monoclinic NiAuGa [C2/m, no. 12] was studied in r²SCAN, where its principal component of the electric field gradient at the nickel site equals 0.69 ×10²¹ V/m², its asymmetry parameter of the electric field gradient at Ni equals 0.42, its absolute value of eQV_zz/h at the nickel nucleus equals 2.69 MHz, its highest Ni NQR frequency equals 1.38 MHz, its principal component of the electric field gradient at the gallium site equals -3.44 ×10²¹ V/m² and its asymmetry parameter of the electric field gradient at Ga equals 0.18.

Within HSE, trigonal AlSnIrO6 [P-31c, no. 163] is found to have a computed bandgap of 1.0 eV.

orthorhombic Fr2TlCoF6 [Immm, no. 71] was studied in r2SCAN+U, where its number of 6s electrons per thallium atom in filled states equals 1.8, its occupied Tl 6s band center relative to the valence band maximum equals -2.27 eV, its number of 6p electrons per thallium atom in filled states equals 0.5, its occupied Tl 6p band center relative to the valence band maximum equals -4.12 eV, its number of 3d electrons per cobalt atom in filled states equals 6.6 and its occupied Co 3d band center relative to the valence band maximum equals -5.01 eV.

triclinic Bi2HgF12 [P-1, no. 2] was studied in r2SCAN+rVV10, where its heat of formation equals -1.9 eV atom⁻¹.

Fe3Ni3Si2 [Pmmm] was studied in r²SCAN, where its elastic tensor component C44 equals 103 GPa, its elastic tensor component C55 equals 148 GPa and its elastic tensor component C66 equals 79.7 GPa.

Within HSE, Rb2CrH5 [P4/mmm] is found to have a computed minimum direct energy gap of 4.18 eV.

LaCo3Ni2 [P6/mmm] was studied in r²SCAN, where its λ_dip (reflectance) equals 500 nm and its dip reflectance equals 52 %.

cubic ZnIr2Se4 [Fd-3m, no. 227] was studied in HSE, where its computed bandgap equals 1.6 eV.

Y2TiPt3Al4 [P-4m2] was studied in r²SCAN, where its volume equals 19 Å3/atom.

Ce2Zn3Ge6 [Cmcm] was studied in r²SCAN, where its number of 5d electrons per cerium atom in filled states equals 2.4, its EF-referenced center of mass of the occupied Ce 5d partial DOS equals -3.14 eV, its number of 4f electrons per cerium atom in filled states equals 1.2, its EF-referenced center of mass of the occupied Ce 4f partial DOS equals -0.39 eV, its number of 3d electrons per zinc atom in filled states equals 9.9 and its EF-referenced center of mass of the occupied Zn 3d partial DOS equals -7.92 eV.

Within r2SCAN+U, K2SrNpO4 [P2/m] is found to have a number of 2p electrons per oxygen atom in filled states of 5.0 and an occupied O 2p band center relative to the valence band maximum of -2.77 eV.

CuRhSe4 [C2/m] was studied in r²SCAN, where its average Bader volume of Cu equals 13.1 Å3, its average Bader volume of Rh equals 15.5 Å3 and its average Bader volume of Se equals 22.4 Å3.